| Crystal | Space group | Case | Theory | Remark | Substitution energy [eV] |
|---|---|---|---|---|---|
| Ti₂GaC | R3m, #160 | carbon-site nitrogen, 1 out of 7 | PET-OMAD-S (machine-learned potential) | - | -2.26 |
| Fe₅B₂Si | Fmmm, #69 | silicon-site germanium, 1 out of 4 | r²SCAN | doubtful: it includes the strain energy of another functional's geometry | 0.84 |
| La₆Ir₂CoAu | R3, #146 | gold-site palladium, 1 out of 4 | BEEF-vdW | - | -0.11 |
| Ta3Sn | Pm-3n | Ge substituting for Sn, 1 in 8 | r²SCAN | - | -0.38 |